Ga3 W1 in Pmm2 / MACE-MPA-0 (machine-learned potential) / ΔH_f 0.1 eV/atom
SrAl2S2Se2 in Cccm / DFT-PBEsol / polycrystalline shear wave velocity 2.541 km/s / elastic Debye temperature θ_D 289.1 K